Relaxed structures from a DFT study of F at the coincidence interface of Ru(0001) with bcc Ta(110)

They can include metastable forms and reference structures, such as a clean host or a free molecule. Learned potentials proposed many of the starting structures, and made any amorphous part.

A periodic cell (FRu84Ta40), relaxed in r2SCAN with the first 22 atoms held:
125
Lattice="-4.0563 7.0257 0 -6.7605 -7.0257 0 -0.5443 -0.341 24.4468" pbc="T T T"
Ta -5.84 -5.061 20.402
Ta -8.843 -3.606 20.443
Ta -6.482 -2.196 20.449
Ta -9.472 -0.865 20.43
Ta -4.063 -0.865 20.43
Ta -7.08 0.648 20.432
Ta -1.671 0.648 20.432
Ta -4.488 1.965 20.402
Ta -7.491 3.42 20.443
Ta -5.131 4.83 20.449
Ru -6.695 -4.581 22.696
Ru -5.197 -2.349 22.712
Ru -7.977 -2.241 22.729
Ru -2.569 -2.241 22.729
Ru -9.255 0.135 22.736
Ru -3.846 0.135 22.736
Ru -7.994 2.344 22.735
Ru -2.585 2.344 22.735
Ru -5.344 2.445 22.696
Ru -3.846 4.677 22.712
Ru -6.494 -0.021 22.759
Ru -1.085 -0.021 22.759
Ru -6.052 -5.842 0.421
Ru -7.436 -3.502 0.415
Ru -4.724 -3.525 0.409
Ru -8.771 -1.156 0.415
Ru -6.052 -1.19 0.42
Ru -3.363 -1.156 0.416
Ru -7.384 1.161 0.438
Ru -4.701 1.184 0.421
Ru -1.976 1.161 0.438
Ru -6.085 3.523 0.417
Ru -3.372 3.501 0.408
Ru -4.699 5.836 0.421
Ru -6.075 -4.286 2.521
Ru -7.422 -1.951 2.517
Ru -4.711 -1.958 2.517
Ru -2.014 -1.951 2.514
Ru -8.767 0.391 2.521
Ru -6.06 0.382 2.525
Ru -3.36 0.391 2.521
Ru -0.65 0.382 2.527
Ru -7.424 2.729 2.52
Ru -4.723 2.74 2.523
Ru -2.015 2.73 2.519
Ru -3.357 5.067 2.516
Ru -6.077 -5.856 4.653
Ru -7.43 -3.516 4.664
Ru -4.728 -3.515 4.66
Ru -8.782 -1.173 4.663
Ru -6.077 -1.172 4.661
Ru -3.376 -1.173 4.66
Ru -7.432 1.168 4.657
Ru -4.727 1.17 4.654
Ru -2.022 1.168 4.653
Ru -6.08 3.508 4.664
Ru -3.376 3.511 4.658
Ru -4.723 5.853 4.658
Ru -6.081 -4.301 6.802
Ru -7.43 -1.963 6.796
Ru -4.737 -1.953 6.797
Ru -2.019 -1.96 6.785
Ru -8.793 0.384 6.803
Ru -6.098 0.396 6.798
Ru -3.385 0.388 6.793
Ru -0.684 0.396 6.796
Ru -7.445 2.731 6.805
Ru -4.727 2.728 6.801
Ru -2.03 2.732 6.803
Ru -3.376 5.07 6.797
Ru -6.109 -5.872 8.912
Ru -7.436 -3.533 8.906
Ru -4.747 -3.501 8.905
Ru -8.769 -1.186 8.896
Ru -6.098 -1.156 8.908
Ru -3.378 -1.18 8.866
Ru -7.477 1.179 8.909
Ru -4.763 1.163 8.9
Ru -2.061 1.172 8.896
Ru -6.085 3.486 8.895
Ru -3.393 3.518 8.906
Ru -4.729 5.869 8.887
Ru -2.004 -1.981 10.912
Ru -6.052 -4.355 11.044
Ru -7.354 -2.034 11.04
Ru -4.719 -1.883 11.025
Ru -3.453 0.346 11.011
Ru -2.067 2.752 11.033
Ru -3.363 5.134 11.014
Ru -8.866 0.326 11.055
Ru -0.775 0.429 11.101
Ru -6.188 0.468 11.06
Ru -4.719 2.688 11.061
Ru -7.474 2.791 11.065
Ta -2.838 -1.364 13.235
Ta -7.328 -4.313 13.334
Ta -5.009 -2.936 13.348
Ta -8.378 1.378 13.342
Ta -6.001 2.738 13.339
Ta -3.263 3.928 13.271
Ta -7.937 -1.396 13.384
Ta -10.744 -0.111 13.379
Ta -5.457 -0.078 13.385
Ta -2.949 1.278 13.362
F -5.029 4.921 13.709
Ta -5.879 -5.005 15.728
Ta -8.812 -3.623 15.746
Ta -4.004 -0.784 15.734
Ta -4.522 2.031 15.74
Ta -7.509 3.43 15.733
Ta -6.43 -2.186 15.752
Ta -9.37 -0.793 15.764
Ta -6.95 0.634 15.755
Ta -1.535 0.598 15.769
Ta -5.068 4.818 15.86
Ta -7.357 -4.322 18.058
Ta -4.962 -2.888 18.075
Ta -7.913 -1.518 18.084
Ta -2.531 -1.509 18.105
Ta -10.918 -0.106 18.079
Ta -5.51 -0.08 18.074
Ta -8.465 1.317 18.077
Ta -3.053 1.31 18.085
Ta -6.015 2.725 18.058
Ta -3.59 4.116 18.112

A periodic cell (FRu84Ta40), relaxed in r2SCAN with the first 22 atoms held:
125
Lattice="-4.0563 7.0257 0 -6.7605 -7.0257 0 -0.5443 -0.341 24.4468" pbc="T T T"
Ta -5.84 -5.061 20.402
Ta -8.843 -3.606 20.443
Ta -6.482 -2.196 20.449
Ta -9.472 -0.865 20.43
Ta -4.063 -0.865 20.43
Ta -7.08 0.648 20.432
Ta -1.671 0.648 20.432
Ta -4.488 1.965 20.402
Ta -7.491 3.42 20.443
Ta -5.131 4.83 20.449
Ru -6.695 -4.581 22.696
Ru -5.197 -2.349 22.712
Ru -7.977 -2.241 22.729
Ru -2.569 -2.241 22.729
Ru -9.255 0.135 22.736
Ru -3.846 0.135 22.736
Ru -7.994 2.344 22.735
Ru -2.585 2.344 22.735
Ru -5.344 2.445 22.696
Ru -3.846 4.677 22.712
Ru -6.494 -0.021 22.759
Ru -1.085 -0.021 22.759
Ru -6.042 -5.843 0.424
Ru -7.426 -3.502 0.415
Ru -4.713 -3.525 0.409
Ru -8.759 -1.156 0.414
Ru -6.04 -1.19 0.418
Ru -3.352 -1.156 0.414
Ru -7.373 1.161 0.437
Ru -4.689 1.183 0.421
Ru -1.965 1.162 0.437
Ru -6.074 3.524 0.416
Ru -3.362 3.501 0.407
Ru -4.689 5.835 0.419
Ru -6.055 -4.286 2.52
Ru -7.402 -1.951 2.516
Ru -4.69 -1.959 2.515
Ru -1.994 -1.951 2.517
Ru -8.747 0.39 2.522
Ru -6.039 0.381 2.524
Ru -3.339 0.39 2.52
Ru -0.631 0.382 2.526
Ru -7.405 2.729 2.521
Ru -4.703 2.74 2.52
Ru -1.996 2.73 2.521
Ru -3.338 5.066 2.516
Ru -6.047 -5.854 4.655
Ru -7.401 -3.516 4.658
Ru -4.697 -3.514 4.662
Ru -8.751 -1.175 4.66
Ru -6.045 -1.174 4.659
Ru -3.345 -1.175 4.661
Ru -7.4 1.169 4.657
Ru -4.696 1.17 4.655
Ru -1.994 1.167 4.657
Ru -6.05 3.509 4.661
Ru -3.347 3.509 4.661
Ru -4.694 5.851 4.657
Ru -6.043 -4.296 6.799
Ru -7.386 -1.962 6.794
Ru -4.69 -1.953 6.804
Ru -1.98 -1.963 6.795
Ru -8.752 0.381 6.789
Ru -6.055 0.392 6.796
Ru -3.348 0.379 6.79
Ru -0.644 0.393 6.789
Ru -7.401 2.735 6.809
Ru -4.695 2.725 6.798
Ru -1.992 2.735 6.801
Ru -3.338 5.071 6.795
Ru -6.05 -5.859 8.889
Ru -7.397 -3.525 8.908
Ru -4.701 -3.497 8.907
Ru -8.713 -1.19 8.886
Ru -6.045 -1.164 8.907
Ru -3.304 -1.19 8.893
Ru -7.428 1.177 8.904
Ru -4.708 1.155 8.901
Ru -2.027 1.174 8.88
Ru -6.044 3.497 8.913
Ru -3.355 3.515 8.884
Ru -4.689 5.86 8.895
Ru -6.017 -4.35 11.042
Ru -4.654 -1.894 11.033
Ru -8.811 0.329 11.021
Ru -3.392 0.324 11.034
Ru -6.127 0.473 11.033
Ru -0.691 0.508 10.977
Ru -4.657 2.663 11.041
Ru -3.291 5.091 10.992
Ru -7.28 -2.031 11.076
Ru -7.446 2.777 11.074
Ru -2.054 2.764 11.058
Ru -5.937 5.023 11.056
Ta -4.263 6.491 13.123
Ta -7.478 -4.268 13.286
Ta -5.042 -2.968 13.338
Ta -8.374 1.294 13.301
Ta -6.038 2.674 13.337
Ta -3.616 3.911 13.339
Ta -2.74 -1.555 13.366
Ta -8.091 -1.481 13.374
Ta -5.514 -0.179 13.365
Ta -3.063 1.244 13.363
F -6.34 -5.892 14.198
Ta -8.888 -3.658 15.744
Ta -6.497 -2.189 15.748
Ta -4.055 -0.808 15.737
Ta -7.013 0.58 15.745
Ta -4.582 1.992 15.726
Ta -7.518 3.408 15.719
Ta -5.115 4.805 15.716
Ta -9.423 -0.887 15.783
Ta -1.639 0.547 15.764
Ta -5.855 -4.85 15.964
Ta -7.412 -4.315 18.107
Ta -4.975 -2.898 18.081
Ta -7.945 -1.527 18.088
Ta -2.529 -1.513 18.06
Ta -10.938 -0.088 18.067
Ta -5.537 -0.091 18.071
Ta -8.463 1.299 18.116
Ta -3.092 1.296 18.07
Ta -6.032 2.706 18.055
Ta -3.632 4.121 18.065

A periodic cell (FRu84Ta40), relaxed in r2SCAN with the first 22 atoms held:
125
Lattice="-4.0563 7.0257 0 -6.7605 -7.0257 0 -0.5443 -0.341 24.4468" pbc="T T T"
Ta -5.84 -5.061 20.402
Ta -8.843 -3.606 20.443
Ta -6.482 -2.196 20.449
Ta -9.472 -0.865 20.43
Ta -4.063 -0.865 20.43
Ta -7.08 0.648 20.432
Ta -1.671 0.648 20.432
Ta -4.488 1.965 20.402
Ta -7.491 3.42 20.443
Ta -5.131 4.83 20.449
Ru -6.695 -4.581 22.696
Ru -5.197 -2.349 22.712
Ru -7.977 -2.241 22.729
Ru -2.569 -2.241 22.729
Ru -9.255 0.135 22.736
Ru -3.846 0.135 22.736
Ru -7.994 2.344 22.735
Ru -2.585 2.344 22.735
Ru -5.344 2.445 22.696
Ru -3.846 4.677 22.712
Ru -6.494 -0.021 22.759
Ru -1.085 -0.021 22.759
Ru -6.03 -5.84 0.421
Ru -7.412 -3.499 0.415
Ru -4.7 -3.522 0.409
Ru -8.745 -1.152 0.413
Ru -6.027 -1.187 0.42
Ru -3.337 -1.152 0.415
Ru -7.36 1.165 0.439
Ru -4.677 1.187 0.422
Ru -1.952 1.165 0.437
Ru -6.06 3.527 0.415
Ru -3.347 3.504 0.408
Ru -4.674 5.839 0.42
Ru -6.031 -4.28 2.521
Ru -4.665 -1.953 2.514
Ru -7.379 -1.945 2.519
Ru -1.968 -1.945 2.516
Ru -8.724 0.396 2.521
Ru -6.014 0.388 2.522
Ru -3.314 0.396 2.521
Ru -0.606 0.388 2.526
Ru -7.38 2.735 2.52
Ru -4.678 2.746 2.522
Ru -1.971 2.736 2.519
Ru -3.314 5.073 2.515
Ru -6.011 -5.847 4.656
Ru -7.366 -3.509 4.662
Ru -4.661 -3.507 4.659
Ru -8.717 -1.166 4.657
Ru -6.009 -1.166 4.653
Ru -3.306 -1.166 4.656
Ru -7.363 1.177 4.661
Ru -4.657 1.179 4.656
Ru -1.955 1.177 4.659
Ru -6.012 3.518 4.657
Ru -3.308 3.521 4.665
Ru -4.656 5.862 4.661
Ru -5.999 -4.286 6.804
Ru -7.343 -1.948 6.794
Ru -4.637 -1.943 6.792
Ru -8.706 0.39 6.791
Ru -6.002 0.401 6.784
Ru -3.289 0.39 6.793
Ru -0.596 0.404 6.799
Ru -7.351 2.748 6.798
Ru -4.646 2.743 6.801
Ru -1.948 2.746 6.806
Ru -5.985 5.077 6.797
Ru -3.293 5.087 6.805
Ru -5.995 -5.85 8.896
Ru -7.352 -3.506 8.903
Ru -4.644 -3.487 8.888
Ru -8.663 -1.182 8.889
Ru -5.987 -1.167 8.883
Ru -3.243 -1.181 8.892
Ru -7.365 1.197 8.888
Ru -4.628 1.181 8.88
Ru -1.951 1.193 8.91
Ru -5.991 3.513 8.916
Ru -3.301 3.543 8.905
Ru -4.632 5.884 8.923
Ru -5.986 0.448 10.911
Ru -7.359 -6.502 11.044
Ru -5.961 -4.306 11.021
Ru -4.584 -1.891 11.011
Ru -3.312 0.338 11.031
Ru -8.687 0.365 10.981
Ru -7.224 -1.986 11.109
Ru -9.997 -1.88 11.055
Ru -4.612 2.675 11.056
Ru -7.392 2.755 11.065
Ru -1.993 2.781 11.061
Ru -5.864 5.011 11.077
Ta -5.269 -0.279 13.247
Ta -7.505 -4.307 13.345
Ta -8.936 1.426 13.28
Ta -6.117 2.655 13.316
Ta -3.713 4.01 13.341
Ta -5.081 -2.943 13.354
Ta -2.648 -1.565 13.387
Ta -8.159 -1.5 13.364
Ta -11.027 -0.269 13.382
Ta -3.059 1.297 13.364
F -7.11 0.539 13.702
Ta -8.945 -3.635 15.737
Ta -4.079 -0.836 15.737
Ta -4.61 1.981 15.733
Ta -7.596 3.379 15.743
Ta -6.012 -5.017 15.753
Ta -6.535 -2.221 15.762
Ta -9.525 -0.825 15.766
Ta -1.643 0.56 15.758
Ta -5.169 4.764 15.755
Ta -7.059 0.573 15.856
Ta -7.429 -4.33 18.06
Ta -5.013 -2.916 18.086
Ta -7.974 -1.519 18.081
Ta -2.56 -1.547 18.077
Ta -10.971 -0.106 18.086
Ta -5.542 -0.119 18.103
Ta -8.528 1.3 18.107
Ta -3.106 1.279 18.076
Ta -6.068 2.67 18.057
Ta -3.661 4.105 18.075

A periodic cell (FRu83Ta40), relaxed in r2SCAN with the first 22 atoms held:
124
Lattice="-4.0563 7.0257 0 -6.7605 -7.0257 0 -0.5443 -0.341 24.4468" pbc="T T T"
Ta -5.84 -5.061 20.402
Ta -8.843 -3.606 20.443
Ta -6.482 -2.196 20.449
Ta -9.472 -0.865 20.43
Ta -4.063 -0.865 20.43
Ta -7.08 0.648 20.432
Ta -1.671 0.648 20.432
Ta -4.488 1.965 20.402
Ta -7.491 3.42 20.443
Ta -5.131 4.83 20.449
Ru -6.695 -4.581 22.696
Ru -5.197 -2.349 22.712
Ru -7.977 -2.241 22.729
Ru -2.569 -2.241 22.729
Ru -9.255 0.135 22.736
Ru -3.846 0.135 22.736
Ru -7.994 2.344 22.735
Ru -2.585 2.344 22.735
Ru -5.344 2.445 22.696
Ru -3.846 4.677 22.712
Ru -6.494 -0.021 22.759
Ru -1.085 -0.021 22.759
Ru -6.039 -5.84 0.429
Ru -7.421 -3.499 0.425
Ru -4.71 -3.523 0.416
Ru -8.756 -1.154 0.419
Ru -6.037 -1.186 0.428
Ru -3.347 -1.153 0.423
Ru -7.37 1.165 0.446
Ru -4.687 1.185 0.43
Ru -1.962 1.165 0.446
Ru -6.07 3.527 0.425
Ru -3.356 3.506 0.413
Ru -4.684 5.839 0.424
Ru -6.051 -4.283 2.536
Ru -4.685 -1.955 2.528
Ru -7.398 -1.946 2.53
Ru -1.986 -1.946 2.527
Ru -8.743 0.396 2.53
Ru -6.034 0.387 2.537
Ru -3.333 0.396 2.532
Ru -0.624 0.389 2.537
Ru -7.398 2.735 2.531
Ru -4.697 2.746 2.53
Ru -1.988 2.735 2.531
Ru -3.332 5.073 2.54
Ru -6.039 -5.848 4.686
Ru -7.391 -3.508 4.696
Ru -4.69 -3.509 4.681
Ru -8.744 -1.167 4.676
Ru -6.038 -1.167 4.671
Ru -3.335 -1.166 4.672
Ru -7.392 1.177 4.676
Ru -4.687 1.179 4.671
Ru -1.982 1.177 4.676
Ru -6.041 3.517 4.686
Ru -3.336 3.519 4.677
Ru -4.683 5.862 4.672
Ru -6.039 -4.293 6.837
Ru -7.385 -1.944 6.823
Ru -4.677 -1.946 6.814
Ru -1.959 -1.947 6.815
Ru -8.744 0.385 6.823
Ru -6.043 0.4 6.81
Ru -3.331 0.393 6.811
Ru -0.632 0.4 6.819
Ru -7.391 2.745 6.823
Ru -4.68 2.745 6.815
Ru -1.984 2.752 6.828
Ru -3.326 5.085 6.831
Ru -6.05 -5.873 8.945
Ru -4.687 -3.49 8.918
Ru -8.727 -1.197 8.943
Ru -6.017 -1.154 8.916
Ru -3.289 -1.178 8.888
Ru -7.4 1.186 8.903
Ru -4.685 1.169 8.902
Ru -2.008 1.188 8.906
Ru -6.024 3.509 8.938
Ru -3.344 3.566 8.929
Ru -4.644 5.878 8.944
Ru -7.387 -3.493 8.962
Ru -4.57 -1.893 11.047
Ru -3.37 0.335 11.033
Ru -8.699 0.389 11.02
Ru -6.064 0.5 11.027
Ru -2.036 2.805 11.049
Ru -5.89 5.035 11.049
Ru -5.996 -4.363 11.077
Ru -7.124 -2.007 11.143
Ru -0.765 0.594 11.098
Ru -7.461 2.723 11.072
Ru -4.642 2.693 11.059
F -9.829 -1.552 12.146
Ta -7.435 -4.309 13.341
Ta -6.1 2.668 13.342
Ta -5.038 -2.955 13.358
Ta -8.025 -1.471 13.412
Ta -2.638 -1.498 13.357
Ta -5.469 -0.181 13.358
Ta -10.92 -0.145 13.388
Ta -8.498 1.33 13.386
Ta -3.038 1.288 13.363
Ta -3.725 3.947 13.355
Ta -5.952 -5.015 15.724
Ta -8.921 -3.633 15.706
Ta -6.49 -2.218 15.742
Ta -9.465 -0.808 15.74
Ta -4.043 -0.823 15.72
Ta -7.011 0.574 15.73
Ta -1.602 0.578 15.738
Ta -4.591 2.002 15.708
Ta -7.551 3.391 15.727
Ta -5.135 4.79 15.716
Ta -7.406 -4.331 18.048
Ta -6.046 2.693 18.048
Ta -4.997 -2.909 18.069
Ta -7.955 -1.528 18.071
Ta -2.546 -1.538 18.065
Ta -10.948 -0.103 18.07
Ta -5.536 -0.101 18.061
Ta -8.494 1.301 18.07
Ta -3.089 1.293 18.065
Ta -3.643 4.114 18.065

A periodic cell (FRu83Ta40), relaxed in r2SCAN with the first 22 atoms held:
124
Lattice="-4.0563 7.0257 0 -6.7605 -7.0257 0 -0.5443 -0.341 24.4468" pbc="T T T"
Ta -5.84 -5.061 20.402
Ta -8.843 -3.606 20.443
Ta -6.482 -2.196 20.449
Ta -9.472 -0.865 20.43
Ta -4.063 -0.865 20.43
Ta -7.08 0.648 20.432
Ta -1.671 0.648 20.432
Ta -4.488 1.965 20.402
Ta -7.491 3.42 20.443
Ta -5.131 4.83 20.449
Ru -6.695 -4.581 22.696
Ru -5.197 -2.349 22.712
Ru -7.977 -2.241 22.729
Ru -2.569 -2.241 22.729
Ru -9.255 0.135 22.736
Ru -3.846 0.135 22.736
Ru -7.994 2.344 22.735
Ru -2.585 2.344 22.735
Ru -5.344 2.445 22.696
Ru -3.846 4.677 22.712
Ru -6.494 -0.021 22.759
Ru -1.085 -0.021 22.759
Ru -6.044 -5.843 0.43
Ru -7.427 -3.503 0.424
Ru -4.715 -3.526 0.417
Ru -8.762 -1.157 0.421
Ru -6.043 -1.191 0.427
Ru -3.352 -1.155 0.42
Ru -7.376 1.16 0.447
Ru -4.692 1.182 0.426
Ru -1.969 1.159 0.443
Ru -6.075 3.522 0.423
Ru -3.364 3.5 0.416
Ru -4.691 5.835 0.429
Ru -6.06 -4.287 2.534
Ru -7.406 -1.951 2.53
Ru -4.694 -1.96 2.524
Ru -1.999 -1.953 2.529
Ru -8.752 0.387 2.533
Ru -6.043 0.38 2.536
Ru -3.344 0.388 2.545
Ru -0.636 0.379 2.535
Ru -7.408 2.728 2.532
Ru -4.707 2.737 2.533
Ru -2.002 2.727 2.53
Ru -3.344 5.064 2.528
Ru -6.055 -5.858 4.67
Ru -7.408 -3.518 4.678
Ru -4.704 -3.517 4.679
Ru -8.761 -1.179 4.676
Ru -6.05 -1.175 4.684
Ru -3.35 -1.178 4.677
Ru -7.407 1.165 4.673
Ru -4.703 1.168 4.668
Ru -2.001 1.164 4.673
Ru -6.054 3.508 4.68
Ru -3.354 3.508 4.694
Ru -4.701 5.848 4.687
Ru -6.054 -4.302 6.814
Ru -7.393 -1.962 6.818
Ru -1.994 -1.959 6.824
Ru -4.69 -1.945 6.823
Ru -8.765 0.38 6.813
Ru -6.06 0.39 6.813
Ru -3.359 0.382 6.829
Ru -0.659 0.392 6.815
Ru -7.406 2.729 6.825
Ru -4.7 2.713 6.83
Ru -2.001 2.724 6.82
Ru -3.349 5.07 6.825
Ru -6.064 -5.862 8.912
Ru -7.399 -3.528 8.915
Ru -4.704 -3.504 8.903
Ru -8.725 -1.194 8.898
Ru -6.048 -1.152 8.932
Ru -3.304 -1.16 8.944
Ru -7.441 1.172 8.921
Ru -2.057 1.165 8.935
Ru -6.056 3.491 8.921
Ru -3.351 3.512 8.931
Ru -4.709 5.855 8.939
Ru -4.701 1.124 8.954
Ru -4.671 -1.974 11.007
Ru -8.848 0.336 11.046
Ru -0.736 0.447 11.026
Ru -5.985 -4.317 11.054
Ru -7.29 -2.053 11.08
Ru -10.04 -1.885 11.051
Ru -6.235 0.44 11.097
Ru -4.638 2.624 11.051
Ru -7.432 2.771 11.071
Ru -2.028 2.756 11.056
Ru -5.826 4.873 11.126
F -3.638 -0.069 12.142
Ta -7.371 -4.286 13.342
Ta -2.982 1.457 13.338
Ta -6.034 2.683 13.339
Ta -4.979 -2.964 13.368
Ta -2.595 -1.498 13.388
Ta -8.037 -1.447 13.373
Ta -5.487 -0.164 13.414
Ta -10.866 -0.134 13.354
Ta -8.421 1.324 13.363
Ta -3.677 4.114 13.358
Ta -5.917 -4.998 15.728
Ta -8.881 -3.61 15.709
Ta -6.462 -2.199 15.737
Ta -9.453 -0.786 15.724
Ta -4.023 -0.802 15.735
Ta -6.983 0.592 15.737
Ta -1.581 0.616 15.705
Ta -4.546 2.024 15.701
Ta -7.514 3.405 15.719
Ta -5.113 4.825 15.741
Ta -7.389 -4.316 18.047
Ta -6.026 2.702 18.046
Ta -4.978 -2.906 18.071
Ta -7.945 -1.52 18.066
Ta -2.531 -1.521 18.07
Ta -10.939 -0.083 18.063
Ta -5.524 -0.096 18.065
Ta -8.479 1.307 18.071
Ta -3.072 1.311 18.062
Ta -3.628 4.13 18.063

A periodic cell (FRu83Ta40), relaxed in r2SCAN with the first 22 atoms held:
124
Lattice="-4.0563 7.0257 0 -6.7605 -7.0257 0 -0.5443 -0.341 24.4468" pbc="T T T"
Ta -5.84 -5.061 20.402
Ta -8.843 -3.606 20.443
Ta -6.482 -2.196 20.449
Ta -9.472 -0.865 20.43
Ta -4.063 -0.865 20.43
Ta -7.08 0.648 20.432
Ta -1.671 0.648 20.432
Ta -4.488 1.965 20.402
Ta -7.491 3.42 20.443
Ta -5.131 4.83 20.449
Ru -6.695 -4.581 22.696
Ru -5.197 -2.349 22.712
Ru -7.977 -2.241 22.729
Ru -2.569 -2.241 22.729
Ru -9.255 0.135 22.736
Ru -3.846 0.135 22.736
Ru -7.994 2.344 22.735
Ru -2.585 2.344 22.735
Ru -5.344 2.445 22.696
Ru -3.846 4.677 22.712
Ru -6.494 -0.021 22.759
Ru -1.085 -0.021 22.759
Ru -6.031 -5.842 0.427
Ru -7.413 -3.499 0.426
Ru -4.702 -3.523 0.418
Ru -8.747 -1.153 0.422
Ru -6.029 -1.188 0.428
Ru -3.339 -1.153 0.422
Ru -7.362 1.165 0.447
Ru -4.679 1.186 0.431
Ru -1.952 1.163 0.441
Ru -6.062 3.526 0.425
Ru -3.349 3.503 0.418
Ru -4.675 5.838 0.427
Ru -6.035 -4.282 2.533
Ru -4.669 -1.954 2.53
Ru -7.383 -1.948 2.534
Ru -1.974 -1.946 2.528
Ru -8.729 0.393 2.534
Ru -6.019 0.385 2.536
Ru -3.318 0.394 2.533
Ru -0.611 0.387 2.548
Ru -7.384 2.735 2.534
Ru -4.683 2.745 2.534
Ru -1.975 2.734 2.531
Ru -3.317 5.071 2.529
Ru -6.017 -5.85 4.671
Ru -7.374 -3.513 4.695
Ru -4.666 -3.506 4.682
Ru -8.72 -1.171 4.691
Ru -6.017 -1.167 4.679
Ru -3.314 -1.166 4.689
Ru -7.369 1.175 4.674
Ru -4.665 1.176 4.673
Ru -1.964 1.176 4.673
Ru -6.02 3.517 4.678
Ru -3.315 3.515 4.684
Ru -4.662 5.858 4.678
Ru -6.006 -4.293 6.824
Ru -7.348 -1.964 6.832
Ru -4.647 -1.94 6.824
Ru -1.94 -1.947 6.819
Ru -8.717 0.394 6.817
Ru -6.014 0.398 6.811
Ru -3.296 0.393 6.83
Ru -0.605 0.401 6.822
Ru -7.363 2.747 6.823
Ru -4.656 2.737 6.824
Ru -1.954 2.734 6.833
Ru -3.305 5.082 6.822
Ru -6.013 -5.875 8.918
Ru -4.652 -3.488 8.926
Ru -8.674 -1.181 8.914
Ru -5.997 -1.163 8.924
Ru -3.251 -1.17 8.934
Ru -7.372 1.193 8.91
Ru -4.656 1.172 8.913
Ru -1.949 1.171 8.944
Ru -6.005 3.516 8.927
Ru -3.312 3.521 8.922
Ru -4.637 5.904 8.929
Ru -7.356 -3.546 8.962
Ru -10.009 -1.891 11.029
Ru -8.693 0.328 11.044
Ru -6.049 0.479 11.015
Ru -5.886 -4.333 11.051
Ru -7.221 -2.013 11.116
Ru -4.611 -1.914 11.06
Ru -3.392 0.356 11.095
Ru -4.641 2.675 11.066
Ru -7.386 2.801 11.09
Ru -2.092 2.84 11.124
Ru -5.861 5.047 11.1
F -7.412 -5.823 11.786
Ta -10.963 -0.2 13.241
Ta -7.468 -4.271 13.396
Ta -5.049 -2.982 13.37
Ta -8.135 -1.497 13.381
Ta -2.704 -1.478 13.357
Ta -5.548 -0.211 13.37
Ta -8.517 1.303 13.366
Ta -3.2 1.35 13.398
Ta -6.107 2.674 13.36
Ta -3.749 4.088 13.361
Ta -5.971 -5.022 15.712
Ta -8.945 -3.622 15.733
Ta -6.529 -2.229 15.739
Ta -9.517 -0.811 15.714
Ta -4.084 -0.818 15.726
Ta -7.043 0.569 15.732
Ta -1.614 0.577 15.673
Ta -4.632 2.007 15.729
Ta -7.579 3.385 15.736
Ta -5.175 4.819 15.729
Ta -7.413 -4.33 18.046
Ta -5.007 -2.912 18.071
Ta -7.976 -1.531 18.065
Ta -2.561 -1.53 18.063
Ta -10.966 -0.1 18.057
Ta -5.555 -0.109 18.068
Ta -8.512 1.292 18.064
Ta -3.096 1.293 18.061
Ta -6.061 2.691 18.054
Ta -3.658 4.117 18.066
